Crystal & Case & Method & Remark & Result \\
\hline
amorphous gallium-zinc oxide (2:1 Ga:Zn) & Ga atom (bonded to 4 O at 1.80 to 1.90 Å) (the lower in coupling of 2 such), defect-free quenched configuration #5 & r2SCAN with semicore states & such values missed their lab check; a learned potential made the glass & C_Q(⁷¹Ga) 21.6 MHz \\
amorphous In-Ga-Zn-O (In:Ga:Zn = 3:2:1) & Ga atom (bonded to 4 O; 3.75 Å from the defect) at an O vacancy holding one H (charge -1; as H on metal; the missing O was bonded to 2 In and 1 Ga; nearest metals Ga at 1.9 Å, In at 2.3 Å, In at 2.3 Å, In at 3.3 Å and In at 3.5 Å) & DFT-r2SCAN & such values missed their lab check; a learned potential made the glass; it may ionize in a larger cell; metals trap two of the electrons, and in HSE06 such forms are almost never as stable as charge +1 & C_Q(⁷¹Ga) 8.1 MHz; asymmetry parameter η of the electric field gradient tensor 0.83 \\
amorphous gallium-zinc oxide (5:1 Ga:Zn) & Ga atom (bonded to 5 O; 1.99 Å from the defect) at an O vacancy with two H 2.7 and 4.2 Å away (charge +2; as one H on metal and a hydroxyl; the missing O was bonded to 3 Ga; the metals nearest to the vacant site are Ga at 2.0 Å, Ga at 2.1 Å, Ga at 2.4 Å, Ga at 2.8 Å and Ga at 3.4 Å) & HSE06 on r2SCAN geometries & such values missed their lab check; a learned potential made the glass & C_Q(⁷¹Ga) -11.3 MHz \\
amorphous In-Ga-Zn-O (In:Ga:Zn = 4:1:1) & Ga atom (bonded to 5 O at 1.86 to 1.98 Å), defect-free quenched configuration #7 & r2SCAN with semicore states & such values missed their lab check; a learned potential made the glass & C_Q(⁷¹Ga) 12.2 MHz \\
amorphous In-Ga-Zn-O (In:Ga:Zn = 2:3:1) & Ga atom (bonded to 4 O; 2.87 Å from the defect) at an O vacancy with one H 2.6 Å away (charge -1; as H on metal; the missing O was bonded to 3 In; the metals nearest to the vacant site are In at 1.5 Å, In at 2.0 Å, In at 2.3 Å, Ga at 3.1 Å and Zn at 3.2 Å) & LAK on r2SCAN geometries & such values missed their lab check; a learned potential made the glass; metals trap two of the electrons, and in HSE06 such forms are almost never as stable as charge +1 & C_Q(⁷¹Ga) -15.6 MHz \\
amorphous gallium-zinc oxide (1:1 Ga:Zn) & Ga atom (bonded to 4 O at 1.80 to 1.88 Å) (the lower in coupling of 2 such), defect-free quenched configuration #7 & r2SCAN with semicore states & such values missed their lab check; a learned potential made the glass & C_Q(⁷¹Ga) -21.4 MHz \\
amorphous indium-gallium oxide (3:1 In:Ga) & Ga atom (bonded to 5 O; 3.57 Å from the defect) at interstitial H (charge +1; as a hydroxyl; nearest metals In at 2.5 Å, In at 2.7 Å, In at 2.9 Å, In at 3.2 Å and In at 3.3 Å) & HSE06 on r2SCAN geometries & such values missed their lab check; a learned potential made the glass; the sign means little, as η is near 1 & C_Q(⁷¹Ga) 21.1 MHz \\
amorphous gallium-zinc oxide (1:2 Ga:Zn) & Ga atom (bonded to 4 O and 1 H; to 4 O without the defect; 1.72 Å from the defect) at interstitial H (charge -1; as H on metal; nearest metals Zn at 1.7 Å, Ga at 1.7 Å, Ga at 2.7 Å, Zn at 2.8 Å and Zn at 3.1 Å) & HSE06 on r2SCAN geometries & such values missed their lab check; a learned potential made the glass; usually not the lowest form at this charge & C_Q(⁷¹Ga) 9.5 MHz \\
amorphous In-Ga-Zn-O (In:Ga:Zn = 1:3:6) & Ga atom (bonded to 4 O at 1.82 to 1.91 Å), defect-free quenched configuration #6 & r2SCAN with semicore states & such values missed their lab check; a learned potential made the glass & C_Q(⁷¹Ga) 19.7 MHz \\
amorphous indium-gallium oxide (1:2 In:Ga) & Ga atom (bonded to 4 O; 2.52 Å from the defect) at an O vacancy holding two H (charge +2; as one H on metal and a hydroxyl; the missing O was bonded to 2 Ga; nearest metals Ga at 1.8 Å, Ga at 2.0 Å, Ga at 2.7 Å, In at 3.3 Å and In at 3.5 Å) & DFT-r2SCAN & such values missed their lab check; a learned potential made the glass & C_Q(⁷¹Ga) -19.7 MHz; asymmetry parameter η of the electric field gradient tensor 0.61 \\
amorphous Ga-Zn oxide (Ga:Zn = 1:5) & Ga atom (bonded to 4 O; 3.99 Å from the defect) at an O vacancy holding two H (charge 0; as two H on metals; the missing O was bonded to 4 Zn; nearest metals Zn at 2.0 Å, Zn at 2.1 Å, Zn at 2.4 Å, Zn at 2.8 Å and Zn at 2.9 Å) & LAK on r2SCAN geometries & such values missed their lab check; a learned potential made the glass; includes a lasting rearrangement of the glass & C_Q(⁷¹Ga) -11.2 MHz \\
amorphous indium-gallium oxide (1:1 In:Ga) & Ga atom (bonded to 4 O; 3.22 Å from the defect) at interstitial H (charge -1; as H on metal; nearest metals In at 1.8 Å, In at 2.2 Å, In at 2.5 Å, Ga at 3.0 Å and Ga at 3.2 Å) & LAK on r2SCAN geometries & such values missed their lab check; a learned potential made the glass; usually not the lowest form at this charge; the sign means little, as η is near 1 & C_Q(⁷¹Ga) 14.0 MHz \\